Computed values

the H interstitial at SiO₂/4H-SiC interfaces on the two polar faces (4.7 Å into the 4H-SiC from interface 2, the C face, (000-1), of 4H-SiC against SiO2, bonded to 1 C + 1 Si at charge +1, bonded to 3 Si at charge -1) was studied in r2SCAN (remark: one site in one model; the same calculation in HSE06 missed its lab check), where its E(+1/-1) − EV in terms of the 4H-SiC valence band edge equals 1.38 eV.